Calculated properties

Q: What does PBEsol on r2SCAN geometries give for vacancy-mediated migration of gold in AlSc (Pm$\bar{3}$m, cubic) (on the Al sublattice, in a pair with one Al vacancy) (remark: not checked against measurements)?
A: The solute-vacancy binding energy (positive if they attract) is 0.20 eV.

Task: estimate the r2SCAN+rVV10 result for the reaction O-H* + TaCl5 → O-TaCl4* + HCl (first ligand exchange) on hydroxylated hexagonal La$_{2}$O$_{3}$(0001) surface with 10.0 OH/nm² (1.20 nm² supercell) (remark: other bonds change too).
Answer: zero-point correction to the adsorption energy before reaction 0.01 eV

Task: estimate the PBE0-D3(BJ)/SMD//B3LYP-D4 result for acid hydrolysis of the Si-O bond in the Si(CH$_{2}$Cl)(CH$_{3}$)$_{2}$-OSiH$_{3}$ cluster model of a silylated oxide or low-k film by H$_{3}$O⁺ in aqueous solution (3 extra explicit H2O, [etchant] = 1 M, direct route, no adduct) (remark: this method missed its lab check; the change with temperature is unreliable; probably too high, as the hydronium must stay beside the bond).
Answer: log10 of the Eyring rate per bond in s⁻¹ (80 °C, 1 mol/L of etchant) -3.4 and log10 of the Eyring rate per bond in s⁻¹ (160 °C, 1 mol/L of etchant) -1.8

Task: estimate the r2SCAN+rVV10 result for single Sc atom on free-standing ML 1H-MoSe$_{2}$ with one empty Se column (remark: not checked against measurements; leaving the opening costs more).
Answer: barrier to pass through the sheet from where it lands 2.16 eV

Task: estimate the r2SCAN+rVV10 result for the band of the Hf-O stretch of O bonded to Hf and Mo (mixed with the Hf-O stretch of OH bonded to three Hf; the lower in wavenumber of 2 such; one mode per cell) at the reacting site after the step O-H* + O-MoO2Cl* → (O)2MoO2* + HCl (earlier: MoO2Cl2 binds at O-H and loses Cl as HCl) on hydroxyl-terminated monoclinic HfO$_{2}$($\bar{1}$11) with 2.3 terminal and 2.3 bridged OH per nm² (1.3 nm² surface cell) (remark: such values missed their lab check in r2SCAN+rVV10; other bonds also changed, which the equation doesn't show; the product may have lower forms; less sure, as it couples to atoms that were held).
Answer: harmonic wavenumber 450 cm-1 and harmonic wavenumber with D in place of H 442 cm-1

Task: estimate the binary-encounter-Bethe (BEB) theory on G0W0 levels//ωB97X-D3(BJ) result for gaseous BMe2(PH3) (name: dimethyl(phosphine)boron) (remark: not checked against measurements).
Answer: electron energy at the peak of the ionization cross section 64 eV

Task: estimate the r2SCAN meta-GGA result for the Mg-P pair (Mg on Cu's site and P on Cu's site) in Cu (Fm$\bar{3}$m, cubic) (108-atom host supercell).
Answer: Mg-P distance (in the most stable configuration found) 2.67 Å

Task: estimate the r2SCAN on r2SCAN+rVV10 geometries result for a C atom (in C6H16NSi; bonded to H, N and 2 C; one of 2 alike) of reacted SiH3(NiPr2) (split into C6H16NSi (on Cu and O) and H (on Cu)) on bare Cu$_{2}$O(111) surface (surface coverage 0.81 nm⁻²) (remark: another termination may be more stable; the surface is metastable, as it has a lower form; includes a rearrangement of the slab; other products may be lower).
Answer: Bader charge of C (ground state) 0.32 e and range of the initial-state C 1s shifts over the like atoms (highest less lowest) 0.08 eV